DFT results

r2SCAN+rVV10 run on Ba₂Ag₂Te₃ [C2/m, #12] finished: elongation of the equilibrium shape = 1.08, flatness of the equilibrium shape = 1.12, share of the equilibrium shape on its main form of face = 32 %, mean surface energy of the equilibrium shape = 0.44 J/m², formation energy of a 5 nm particle = -1.107 eV per atom, sphericity of the equilibrium shape = 0.899
the study of adsorption in HSE06 (starting from r2SCAN's structures) run on BiMnVO₅ [P-1, #2], (1 0 0) surface finished: adsorption energy of OH by HSE06 = 0.68 eV